DFT results

Within PET-MAD-S 1.6 (machine-learned potential), PbGe3Si14C2 (space group Pm) (biaxially strained by -2% in the (100) plane) is found to have a volume of 19.0 Å³/atom.